Calculated properties

transition-state theory on r²SCAN+rVV10 run on a single Sb adatom on Au(100) (remark: this method missed its lab check on barriers) finished: hop frequency per pathway in the easiest direction at 25 °C = 0.00032 s⁻¹, hop frequency per pathway in the easiest direction at 100 °C = 0.49 s⁻¹, hop frequency per pathway in the easiest direction at 250 °C = 2100 s⁻¹, hop frequency per pathway in the easiest direction at 400 °C = 210000 s⁻¹
transition-state theory on PBEsol run on single Mo adatom on Al(111) with Mn in a quarter of its top layer (remark: not checked against measurements; the adatom is metastable, as it's lower once it enters or rearranges the surface; a lower route may have been missed; the adatom is partly embedded, or the surface buckles under it; the added element's arrangement is assumed; the prefactor is assumed, and may be tenfold off) finished: hop frequency per pathway in the easiest direction at 25 °C = 2.4e-38 s⁻¹, hop frequency per pathway in the easiest direction at 100 °C = 4.1e-28 s⁻¹, hop frequency per pathway in the easiest direction at 250 °C = 2e-16 s⁻¹, hop frequency per pathway in the easiest direction at 400 °C = 6.6e-10 s⁻¹
transition-state theory on RPBE run on Mo/Pt(111) (single Mo adatom, 0.25 ML S) (remark: not checked against measurements; the adatom is metastable, as it's lower once it enters or rearranges the surface; it has partly or wholly broken a bond of the surface; the added element's arrangement is assumed; the prefactor is assumed, and may be tenfold off) finished: hop frequency per pathway in the easiest direction at 25 °C = 71000 s⁻¹, hop frequency per pathway in the easiest direction at 100 °C = 3.5e+06 s⁻¹, hop frequency per pathway in the easiest direction at 250 °C = 3.2e+08 s⁻¹, hop frequency per pathway in the easiest direction at 400 °C = 4.2e+09 s⁻¹
transition-state theory on RPBE with r²SCAN+rVV10's prefactor run on individual cobalt atom adsorbed on the (100) surface of copper under an equibiaxial compressive strain of 3% (remark: not checked against measurements) finished: hop frequency per pathway in the easiest direction at 25 °C = 8300 s⁻¹, hop frequency per pathway in the easiest direction at 100 °C = 450000 s⁻¹, hop frequency per pathway in the easiest direction at 250 °C = 4.3e+07 s⁻¹, hop frequency per pathway in the easiest direction at 400 °C = 5.3e+08 s⁻¹